According to hybrid DFT (HSE06), a neutral oxygen vacancy (V$_{O}$) (site 5 of 5) in a sheet of B$_{2}$S$_{2}$O$_{9}$ (supercell of 52 atoms) (remark: doubtful) has a valence band maximum below the vacuum level of 9.87 eV.

At the DFT (r2SCAN) level, a neutral tellurium vacancy (V$_{Te}$) in a sheet of MoWSe$_{2}$Te$_{2}$ (supercell of 36 atoms) (remark: doubtful) shows a valence band maximum below the vacuum level of 5.20 eV.